formula, space group, case, theory, result
trigonal ordered MoTaS1.5Te2.5, P3m1, -, r²SCAN, electronic density of states near the Fermi level (within about 0.4 eV) 0.348 states/eV per atom; spin polarization near the Fermi level -5.32 %; highest spin magnetic moment among all atomic sites 0.413 μB
monoclinic LaY5Bi6, C2/m, "ε = -2.4% along [100], all other strain components zero", WC, electronic density of states near the Fermi level (within about 0.4 eV) 0.179 states/eV per atom
VW2MoSe8, Imm2, -, r2SCAN+D3(BJ), electronic density of states near the Fermi level (within about 0.4 eV) 0.326 states/eV per atom
IrTl2AsO8, Cmmm, -, SCAN+rVV10, electronic density of states near the Fermi level (within about 0.4 eV) 0.179 states/eV per atom; spin polarization near the Fermi level 26.77 %; highest spin magnetic moment among all atomic sites 0.822 μB
triclinic InAu2Bi, P-1, -, SOGGA, electronic density of states near the Fermi level (within about 0.4 eV) 0.347 states/eV per atom
orthorhombic AgRu2Al3In, Amm2, +2.4% biaxial strain parallel to (001), HSE, electronic density of states near the Fermi level (within about 0.4 eV) 0.219 states/eV per atom
orthorhombic SrAuIn, Pnma, +2.25% biaxial strain parallel to (001), AM05, electronic density of states near the Fermi level (within about 0.4 eV) 0.529 states/eV per atom
orthorhombic Co8InSiAl6, Fmmm, FM spin arrangement, mBEEF, electronic density of states near the Fermi level (within about 0.4 eV) 0.409 states/eV per atom; spin polarization near the Fermi level 44.56 %; highest spin magnetic moment among all atomic sites 0.627 μB